monoclinic Li2HPO3·H2O (space group #14) | r2SCAN+rVV10 | bulk modulus 35 GPa
monoclinic InV(PO4)2 (space group #12) | r2SCAN+U | bulk modulus 110 GPa
orthorhombic Ta4SiC2 (space group #63) | r2SCAN | bulk modulus 265 GPa
tetragonal CaCoB (space group #129) | r2SCAN+rVV10 | bulk modulus 63 GPa
TiSnS2 (space group R-3m) | r2SCAN | bulk modulus 64 GPa
Ca5Pd4Pt (space group P4/mmm) | r2SCAN | bulk modulus 65 GPa
tetragonal ordered Hf0.5Ti1.5P (space group #107) | r2SCAN | bulk modulus 162 GPa
orthorhombic BiReO4 (space group #63) | r2SCAN | bulk modulus 148 GPa
cubic CrMnIrSi (space group #216) | r2SCAN | bulk modulus 201 GPa
monoclinic SrHfGe2O7 (space group #5) | r2SCAN | bulk modulus 122 GPa
cubic Sr6ZrO8 (space group #225) | r2SCAN | bulk modulus 93 GPa
orthorhombic Sc7Pt2Se2 (space group #44) | r2SCAN | bulk modulus 90 GPa